At the r²SCAN level, Ni3Sc2Si (P63/mmc) shows a lattice constant a of 4.972 Å, a lattice constant c of 7.666 Å, a density of 5.951 g/cm³, a mean distance to the nearest neighbour of 2.520 Å and a mean distance from Si to its 6 nearest neighbours of 2.399 Å.

At the r2SCAN+SOC level, a (010) slab of Ga5Cu2Ba (Immm) (7.1 Å thick layer) (remark: doubtful: it includes the strain energy of another functional's geometry) shows a surface energy of 0.96 J/m².

According to HSE, GeSb2Te4 (R3m) has a computed widest gap near the Fermi level of 0.423 eV and a computed gap between filled and empty levels of 0.423 eV.

According to r²SCAN, the (100) surface of MgMnGe (P4/nmm) (9.6 Å film) (remark: doubtful: it includes the strain energy of another functional's geometry) has a surface energy of 1.23 J/m².

According to GGA-PBEsol, neutral antisite copper on the sulfur sublattice (next to 3 Cu and 1 Zr) in a sheet of ZrCu2S3 (36-atom host supercell) (remark: doubtful) has a work function of 4.43 eV.

According to HSE, a germanium-on-aluminum substitution (5-fold site) in Al8Ag3Y3 (C2/m) (substitution level 1/16) has a substitution energy of 0.23 eV.

At the GGA-PBEsol level, Ni substituting for In in TiAl3-type Pd3In (I4/mmm) (1 in 8) (remark: doubtful) shows a substitution energy of 2.40 eV.

According to r2SCAN+D3(BJ)-ATM, a neutral magnesium-site vacancy (site 2 of 3) in Ta3Mg5N8 (R-3m) (32-atom host supercell) has a density of states within about 0.4 eV of the Fermi level of 0.001 states/eV per atom.